Simulation summary

Si₃H₈* → SiH₃SiHSiH₃* + H* on a NiSi(111) slab (Ni/Si-terminated) with a preadsorbed EtCp coverage of 1.9 nm⁻², periodic surface cell of 1.54 square nanometres | harmonic transition-state theory on rev-vdW-DF2 (remark: this method missed its lab check on clean surfaces' barriers) | log10 of the forward rate constant in s⁻¹ (200 °C): 12.3 | log10 of the forward rate constant in s⁻¹ (300 °C): 12.3 | log10 of the forward rate constant in s⁻¹ (400 °C): 12.3 | log10 of the backward rate constant in s⁻¹ (300 °C, per site at unit coverages): 1.1 | log10 of the reaction probability per collision from the gas (300 °C, if the layer doesn't block it): -0.2
loss of one H atom from adsorbed HCO to the Al/Ru-terminated RuAl(110) surface, leaving CO* and H* | harmonic transition-state theory on r2SCAN+rVV10//rev-vdW-DF2 (remark: the same calculation in rev-vdW-DF2 missed its lab check on barriers; the slab's lower magnetic state isn't used) | log10 of the forward rate constant in s⁻¹ (200 °C): 8.5 | log10 of the forward rate constant in s⁻¹ (300 °C): 9.4 | log10 of the forward rate constant in s⁻¹ (400 °C): 10.0 | log10 of the backward rate constant in s⁻¹ (300 °C, per site at unit coverages): -0.7
reaction MoCl₄* + H* → MoCl₃* + HCl* on Mo/Si-terminated tetragonal MoSi₂(110) | harmonic transition-state theory on optB88-vdW//rev-vdW-DF2 (remark: the same calculation in rev-vdW-DF2 missed its lab check on barriers; the path's real top is probably higher; only an estimate, as no saddle converged) | log10 of the forward rate constant in s⁻¹ (200 °C, per site at unit coverages): -5.0 | log10 of the forward rate constant in s⁻¹ (300 °C, per site at unit coverages): -1.5 | log10 of the forward rate constant in s⁻¹ (400 °C, per site at unit coverages): 0.9 | log10 of the backward rate constant in s⁻¹ (300 °C, per site at unit coverages): 11.3
elementary step N₂O(ad) → N₂(ad) + O(ad) on acac-modified Ir(111) (ligand density 3.1 nm⁻²), 1.61 nm² cell, acac: acetylacetonate | harmonic transition-state theory on r2SCAN+rVV10//rev-vdW-DF2 (remark: the same calculation in rev-vdW-DF2 missed its lab check on clean surfaces' barriers; an adsorbed state may be short-lived; the layer has a lower arrangement that the search missed; the search may have missed a lower arrangement of the layer) | log10 of the forward rate constant in s⁻¹ (200 °C): 12.8 | log10 of the forward rate constant in s⁻¹ (300 °C): 12.8 | log10 of the forward rate constant in s⁻¹ (400 °C): 12.9
chlorine transfer to the surface (SiCl₄* → SiCl₃* + Cl*) on Si-terminated C54-TiSi₂(111) with an initial I adatom density of 5.9 nm⁻², periodic surface cell of 1.36 square nanometres | harmonic transition-state theory on rev-vdW-DF2 (remark: this method missed its lab check on clean surfaces' barriers; the layer has a lower arrangement that the search missed; the barrier may be too high, as the path starts above the reactants' lowest state; the layer rearranges into a higher form than its reference, and a lower one may exist; DFT didn't follow the whole path; may be too fast, as any rise to the separated fragments isn't counted) | log10 of the forward rate constant in s⁻¹ (200 °C): -7.2 | log10 of the forward rate constant in s⁻¹ (300 °C): -3.8 | log10 of the forward rate constant in s⁻¹ (400 °C): -1.4 | log10 of the reaction probability per collision from the gas (300 °C, if the layer doesn't block it): -16.4
reaction Rh(EtCp)(cod)* + O* → Rh(cyclo[C(CHCH3)CHCHCHCH])(cod)* + OH* on Rh(211), cod: 1,5-cyclooctadiene | harmonic transition-state theory on RPBE//rev-vdW-DF2 (remark: an adsorbate's ring lies on the surface, and has nearly left its metal; the barrier may be far too high, as the path may not begin at the reactant's lowest pose) | log10 of the forward rate constant in s⁻¹ (200 °C, per site at unit coverages): -5.0 | log10 of the forward rate constant in s⁻¹ (300 °C, per site at unit coverages): -2.1 | log10 of the forward rate constant in s⁻¹ (400 °C, per site at unit coverages): 0.1
reaction Ti(N(CH3)2)3(Cp)* → Ti(CH3NCH2)(N(CH3)2)2(Cp)* + H* on N/Ti-terminated TiN(100) | harmonic transition-state theory on r2SCAN+rVV10//rev-vdW-DF2 (remark: the same calculation in rev-vdW-DF2 missed its lab check on barriers; the barrier may be too low, as DFT didn't follow the whole path) | log10 of the forward rate constant in s⁻¹ (200 °C): 4.1 | log10 of the forward rate constant in s⁻¹ (300 °C): 5.5 | log10 of the forward rate constant in s⁻¹ (400 °C): 6.5 | log10 of the backward rate constant in s⁻¹ (300 °C, per site at unit coverages): 2.9 | log10 of the reaction probability per collision from the gas (300 °C): -1.7
surface Mo–N(CH₃)₂ bond scission, Mo(N(CH₃)₂)4* → Mo(N(CH₃)₂)3* + N(CH₃)₂*, on Mo(110) with 14.3 preadsorbed Al per nm², periodic surface cell of 1.75 square nanometres | harmonic transition-state theory on optB88-vdW//rev-vdW-DF2 (remark: the same calculation in rev-vdW-DF2 missed its lab check on clean surfaces' barriers; the path may rise further; only an estimate, as no saddle converged; may be too fast, as any rise to the separated fragments isn't counted) | log10 of the forward rate constant in s⁻¹ (200 °C): 6.7 | log10 of the forward rate constant in s⁻¹ (300 °C): 7.7 | log10 of the forward rate constant in s⁻¹ (400 °C): 8.4 | log10 of the reaction probability per collision from the gas (300 °C): -0.6
Si₃H₈* → SiH₃SiH₂SiH₂* + H* on CsCl-type RuSi(110), Ru/Si termination, 3.1 PF₃ per nm² precoverage, periodic surface cell of 0.97 square nanometres | harmonic transition-state theory on optB88-vdW//rev-vdW-DF2 (remark: the same calculation in rev-vdW-DF2 missed its lab check on clean surfaces' barriers; an adsorbate has partly split; it may split as it lands) | log10 of the forward rate constant in s⁻¹ (200 °C): 9.6 | log10 of the forward rate constant in s⁻¹ (300 °C): 10.0 | log10 of the forward rate constant in s⁻¹ (400 °C): 10.3
reaction Ru(acac)2(CO)2* → Ru(acac)(CO)2* + acac* on Ru(10-11), acac: acetylacetonate | harmonic transition-state theory on optB88-vdW//rev-vdW-DF2 (remark: the same calculation in rev-vdW-DF2 missed its lab check on barriers) | log10 of the forward rate constant in s⁻¹ (200 °C): 11.2 | log10 of the forward rate constant in s⁻¹ (300 °C): 11.5 | log10 of the forward rate constant in s⁻¹ (400 °C): 11.7 | log10 of the backward rate constant in s⁻¹ (300 °C, per site at unit coverages): 0.5 | log10 of the reaction probability per collision from the gas (300 °C): 0.0
reaction AlCpI* → Al(Cp)* + I* on Al-terminated Ni2Al3(10-11) | harmonic transition-state theory on r2SCAN+rVV10//rev-vdW-DF2 (remark: the same calculation in rev-vdW-DF2 missed its lab check on barriers) | log10 of the forward rate constant in s⁻¹ (200 °C): 11.3 | log10 of the forward rate constant in s⁻¹ (300 °C): 11.5 | log10 of the forward rate constant in s⁻¹ (400 °C): 11.6 | log10 of the backward rate constant in s⁻¹ (300 °C, per site at unit coverages): 8.3
reaction tmm* → CH2C(CH)CH2* + H* on Al/Cu-terminated η2-CuAl(001) (axes b < c < a), tmm: trimethylenemethane | harmonic transition-state theory on optB88-vdW//rev-vdW-DF2 (remark: the same calculation in rev-vdW-DF2 missed its lab check on barriers) | log10 of the forward rate constant in s⁻¹ (200 °C): -6.1 | log10 of the forward rate constant in s⁻¹ (300 °C): -2.7 | log10 of the forward rate constant in s⁻¹ (400 °C): -0.4 | log10 of the backward rate constant in s⁻¹ (300 °C, per site at unit coverages): 3.5